Formula, System, Functional, Remark, Result
GaN(10-10) (clean surface), "surface Ga atom (bonded to 3 N, and to O of the adsorbate; level with the adsorbate-free surface's top heavy atom) beside intact adsorbed acetic acid, 1.01 nm⁻² coverage", HSE06 ΔSCF on r²SCAN+rVV10 geometries, "its lab check passed, but had no case like this; its calibration, in a metal, may not carry over; at best metastable, as a reacted form is lower", "core-level Ga 2p3/2 binding energy (from the vacuum level of the adsorbate-free surface, calibrated to one measured line) 1121.91 eV"
amorphous InGaZnO₄ with 6.9 OH groups/nm², "Ga atom (in CH3Ga; bonded to C, and to 3 O of the surface) of the adsorbed product of the step O-H* + O-GaMe2* → (O)2GaMe* + CH4 (earlier: GaMe3 binds at O-H and loses Me as CH4), 0.86 nm⁻² coverage", r²SCAN ΔSCF on r²SCAN+rVV10 geometries, "its lab check passed, but had no case like this; one small patch, and a learned potential made the glass; the surface is metastable, as it has a lower form; its calibration, in a metal, may not carry over; the product may have lower forms", "core-level Ga 2p3/2 binding energy (from the vacuum level of the adsorbate-free surface, calibrated to one measured line) 1122.08 eV"
"GaAs(100)-(2×2), ending in As-S pairs", -, HSE06 ΔSCF on r²SCAN+rVV10 geometries, "its lab check passed, but had no case like this; its calibration, in a metal, may not carry over", "core-level Ga 2p3/2 binding energy (interior line, about 6 Å deep, from the vacuum level, calibrated to one measured line) 1122.08 eV; core-level As 3d5/2 binding energy (interior line, about 6 Å deep, from the vacuum level, calibrated to one measured line) 46.12 eV"
"β-Si₃N₄(0001) (6.0 NH₂/nm², 6.0 NH/nm²)", "Ga atom (in C2H6Ga; bonded to 2 C, and to N of the surface) of the adsorbed product of the step N-H* + GaMe3 → N-GaMe2* + CH4, 0.67 nm⁻² coverage", r²SCAN ΔSCF on r²SCAN+rVV10 geometries, "its lab check passed, but had no case like this; its calibration, in a metal, may not carry over; the product may have lower forms", "core-level Ga 2p3/2 binding energy (from the vacuum level of the adsorbate-free surface, calibrated to one measured line) 1121.62 eV"
beta-Ga₂O₃ (010) (clean surface), "surface Ga atom (bonded to 3 O, and to Cl of the adsorbate; 0.1 Å below the adsorbate-free surface's top heavy atom; one of 2 alike) beside the adsorbed product of the step MoO2Cl2 → MoO2Cl* + Cl*, 0.73 nm⁻² coverage", r²SCAN ΔSCF on r²SCAN+rVV10 geometries, "its lab check passed, but had no case like this; the surface is metastable, as it has a lower form; its calibration, in a metal, may not carry over; the product may have lower forms", "core-level Ga 2p3/2 binding energy (from the vacuum level of the adsorbate-free surface, calibrated to one measured line) 1123.77 eV"
Ru(0001) surface with a 1/4 ML p(2×2) oxygen adlayer in hcp hollow sites, "Ga atom (in CH3Ga; bonded to C, and to 3 Ru of the surface) of reacted GaMe3 (split into CH3Ga (on Ru) and 2 × CH3 (on Ru)), 0.99 nm⁻² coverage", r²SCAN ΔSCF on r²SCAN+rVV10 geometries, "its lab check passed, but had no case like this; its calibration, in a metal, may not carry over; other products may be lower", "core-level Ga 2p3/2 binding energy (from the Fermi level, calibrated to one measured line) 1116.22 eV"
gaseous trimethylgallium (GaMe3), "Ga atom (bonded to 3 C), isolated gas-phase molecule", PBEsol ΔSCF on r²SCAN+rVV10 geometries, "its lab check passed, but lacked some of these elements; its calibration, in a metal, may not carry over", "core-level Ga 2p3/2 binding energy (from the vacuum level, calibrated to one measured line) 1123.07 eV"
"silanol-terminated SiO₂ (α-cristobalite, (101) face) with 4.9 single ≡Si–OH sites per nm²", "Ga atom (in Cl3GaHHfO2; bonded to 2 O, and to 2 O of the surface) of the adsorbed product of the step Ga-O-H* + HfCl4 → Ga-O-HfCl3* + HCl (earlier: GaMe3 binds at O-H and loses Me as CH4, then H2O replaces the grafted group's Me with OH, releasing CH4 (twice)), 0.61 nm⁻² coverage", r²SCAN ΔSCF on r²SCAN+rVV10 geometries, "its lab check passed, but had no case like this; its calibration, in a metal, may not carry over; the product may have lower forms", "core-level Ga 2p3/2 binding energy (from the vacuum level of the adsorbate-free surface, calibrated to one measured line) 1123.99 eV"
"Si(100)-(2×1), with one F on each dimer atom", "Ga atom (in C4H10Ga; bonded to 2 C, and to F of the surface) of reacted GaEt3 (split into C4H10FGa (with F from the slab, with no bond to the surface) and C2H5 (on Si)), coverage 0.85 per nm²", r²SCAN ΔSCF on r²SCAN+rVV10 geometries, "its lab check passed, but had no case like this; its calibration, in a metal, may not carry over; other products may be lower", "core-level Ga 2p3/2 binding energy (from the vacuum level of the adsorbate-free surface, calibrated to one measured line) 1123.58 eV"
NiAl(110) (clean surface), "Ga atom (in C4H10Ga; bonded to 2 C, and to 2 Ni and Al of the surface) of reacted GaEt3 (split into C4H10Ga (on Al and Ni) and C2H5 (on Al and Ni)), 1.08 nm⁻² coverage", PBEsol ΔSCF on r²SCAN+rVV10 geometries, "its lab check passed, but had no case like this; its calibration, in a metal, may not carry over; other products may be lower", "core-level Ga 2p3/2 binding energy (from the Fermi level, calibrated to one measured line) 1116.03 eV"
bare Cu(111), "Ga atom (bonded to C, and to 3 Cu of the surface) of intact adsorbed GaMe, coverage 1.14 per nm²", PBEsol ΔSCF on r²SCAN+rVV10 geometries, "its lab check passed, but had no case like this; its calibration, in a metal, may not carry over", "core-level Ga 2p3/2 binding energy (from the Fermi level, calibrated to one measured line) 1116.56 eV"
"hydroxylated monoclinic HfO2(-111), with 2.3 terminal OH and 2.3 bridging OH per nm²", "Ga atom (bonded to 3 C, and to O of the surface) of intact adsorbed GaMe3, coverage 0.76 per nm²", PBEsol ΔSCF on r²SCAN+rVV10 geometries, "its lab check passed, but had no case like this; its calibration, in a metal, may not carry over", "core-level Ga 2p3/2 binding energy (from the vacuum level of the adsorbate-free surface, calibrated to one measured line) 1121.14 eV"
pristine W(110), "Ga atom (in C4H10Ga; bonded to 2 C, and to 4 W of the surface) of reacted GaEt3 (split into C4H10Ga (on W) and C2H5 (on W)), 0.88 nm⁻² coverage", PBEsol ΔSCF on r²SCAN+rVV10 geometries, "its lab check passed, but had no case like this; its calibration, in a metal, may not carry over; other products may be lower", "core-level Ga 2p3/2 binding energy (from the Fermi level, calibrated to one measured line) 1116.06 eV"
"Mo(110), with half a layer of O in threefold hollows (2×1)", "Ga atom (in C2H6Ga; bonded to 2 C, and to 2 O of the surface) of reacted GaMe3 (split into C2H6Ga (on O) and CH3 (on Mo)), coverage 0.89 per nm²", PBEsol ΔSCF on r²SCAN+rVV10 geometries, "its lab check passed, but had no case like this; its calibration, in a metal, may not carry over; other products may be lower", "core-level Ga 2p3/2 binding energy (from the Fermi level, calibrated to one measured line) 1117.30 eV"
clean α-Al₂O₃(0001) surface, "Ga atom (bonded to 3 C, and to O of the surface) of intact adsorbed GaMe3, 0.73 nm⁻² coverage", HSE06 ΔSCF on r²SCAN+rVV10 geometries, "its lab check passed, but had no case like this; its calibration, in a metal, may not carry over; at best metastable, as a reacted form is lower", "core-level Ga 2p3/2 binding energy (from the vacuum level of the adsorbate-free surface, calibrated to one measured line) 1122.71 eV"